First-principles data

According to transition-state theory on optB88-vdW//r2SCAN+rVV10, the reaction MoCl5 → MoCl4* + Cl* on OH-covered m-HfO₂(1̄11) (terminal hydroxyls: 2.3 nm⁻², bridging hydroxyls: 2.3 nm⁻²) (10 Pa gas pressure, 1.31 nm² cell) (remark: r2SCAN+rVV10 missed its lab check on sticking probabilities; a higher saddle may lie on the way; an unconfirmed saddle; from a constrained structure, not a true saddle; includes a rearrangement of the surface; other bonds change too; the saddle covers only part of the step; the saddle may be that of another motion) has a Arrhenius activation energy of the reaction from the adsorbed state (250 °C) of 0.30 eV, a log10 of the rate constant of the reaction from the adsorbed state in s⁻¹ (250 °C) of 9.8 and a log10 of the forward rate per site in s⁻¹, ignoring the reverse reaction (250 °C) of 4.1.

At the transition-state theory on r2SCAN+rVV10 level, the reaction [C7H5O2]* + Ru(tmm)(CO)3 → [C7H5O2]Ru(tmm)(CO)2* + CO (Ru(tmm)(CO)3 = tricarbonyl(trimethylenemethane)ruthenium) at a full inhibitor layer of benzoic acid (bound by PhCOOH + OH* → C7H5O2* + H2O; 3.4 per nm²) on amorphous SiO₂ surface bearing 4.1 OH groups per nm² (10 Pa gas pressure, 1.45 nm² cell) (remark: not checked against measurements; one patch of a glass that a learned potential made; the slab has a lower form; with estimated vibrations) shows a Arrhenius activation energy of the reaction from the adsorbed state (250 °C) of 1.93 eV, a log10 of the prefactor of the reaction from the adsorbed state in s⁻¹ (250 °C) of 11.9, a log10 of the rate constant of the reaction from the adsorbed state in s⁻¹ (250 °C) of -6.7, a log10 of the reverse rate constant in s⁻¹ (250 °C) of 8.9 and a log10 of the reaction probability per collision (250 °C) of -19.5.

According to transition-state theory on rev-vdW-DF2//r2SCAN+rVV10, the reaction Mo(CO)6 → Mo(CO)5* + CO* at a full inhibitor layer of pivalic acid (bound by tBuCOOH → C5H9O2* + ½ H2; 3.9 per nm²), less one molecule per cell, on bare TiN(100) (1.78 nm² cell, gas at 10 Pa) (remark: not checked against measurements; its electronic state is in doubt; with estimated vibrations) has a Arrhenius activation energy of the reaction from the adsorbed state (250 °C) of 2.98 eV, a log10 of the rate constant of the reaction from the adsorbed state in s⁻¹ (250 °C) of -18.1 and a log10 of the reverse rate constant in s⁻¹ (250 °C) of -8.9.

At the transition-state theory on r2SCAN+rVV10 level, the reaction SiMe2Cl2 → SiC2H6Cl* + Cl* (SiMe2Cl2 = dichlorodimethylsilane) on clean Cu(111) (10 Pa gas pressure, 0.88 nm² cell) (remark: this method missed its lab check on sticking probabilities) shows a Arrhenius activation energy of the reaction from the adsorbed state (250 °C) of 0.88 eV, a log10 of the prefactor of the reaction from the adsorbed state in s⁻¹ (250 °C) of 12.4, a log10 of the rate constant of the reaction from the adsorbed state in s⁻¹ (250 °C) of 3.9, a log10 of the reverse rate constant in s⁻¹ (250 °C) of -2.1 and a log10 of the forward rate per site in s⁻¹, ignoring the reverse reaction (250 °C) of -3.4.